Calculations on a Ru atom (in HO4Ru; bonded to H and 4 O, and to 2 Si of the surface) of reacted RuO4 (split into HO3Ru (with H from the slab, on Si) and O (on Si)) on Si(110):H with a single H on every topmost Si atom (coverage = 0.80/nm2) with r²SCAN+rVV10 (remark: other products may be lower) yield a r(Ru-H) of 1.54 angstrom, a smallest bond length d(Ru–O) of 1.99 angstrom, a length of the longest ruthenium–oxygen bond of 2.46 angstrom, a minimum Ru–Si bond distance to the substrate of 2.41 angstrom, a length of the longest bond from ruthenium to surface silicon of 2.43 angstrom and a height h above the top non-H atom of the adsorbate-free slab of 0.1 angstrom.